YRhS (F-43m) / r²SCAN / formation energy from the elements: -1.15 eV/atom
Cs2AuI (R-3m) / r2SCAN+D3(BJ) (remark: doubtful: it includes the strain energy of another functional's geometry) / formation energy from the elements: -1.10 eV/atom
LaIrGe2Sn (I4mm) / r2SCAN+rVV10 / formation energy from the elements: -0.70 eV/atom
HgSe (P4_2/mnm) / PBEsol+D3 / formation energy from the elements: -0.15 eV/atom [measured: HgSe (F-43m): formation enthalpy -10.4 kcal/mol (298 K)]
MgK2ZnH2F4 (I4/mmm) / RPA@r2SCAN / formation energy from the elements: -2.23 eV/atom
ordered CGe0.4Si0.6 (Imm2) / PET-MAD-S 1.6 (machine-learned potential) / formation energy from the elements: 0.68 eV/atom
Cu2ZnSiSe2Te2 (C2) / r2SCAN+rVV10 / formation energy from the elements: -0.33 eV/atom
RhB2 (Pmmn) / PET-OMAD-S (machine-learned potential) / formation energy from the elements: -0.19 eV/atom
Ba2Sb2O7 (C2/m) / LDA / formation energy from the elements: -2.08 eV/atom
MgAg3 (Pmmm) / optB88-vdW (remark: doubtful: it includes the strain energy of another functional's geometry) / formation energy from the elements: -0.14 eV/atom
LaSeCl (Pmmn) / SevenNet-l3i5+D3(BJ) (machine-learned potential) (remark: doubtful: it relaxed to a cell whose proportions differ from the given one's by over 8%) / formation energy from the elements: -2.23 eV/atom
CdPbAs2 (I-42d) / SCAN+rVV10 / formation energy from the elements: 0.01 eV/atom
TaTiAu8 (Cmmm) / vdW-DF-cx (remark: doubtful: it includes the strain energy of another functional's geometry) / formation energy from the elements: -0.14 eV/atom
WAlO4 (Cmmm) / SCAN (remark: doubtful: it includes the strain energy of another functional's geometry) / formation energy from the elements: -2.70 eV/atom
MgPtSn (F-43m) / r²SCAN / formation energy from the elements: -0.73 eV/atom
CsLiMgTe2 (I-4m2) / r²SCAN / formation energy from the elements: -1.28 eV/atom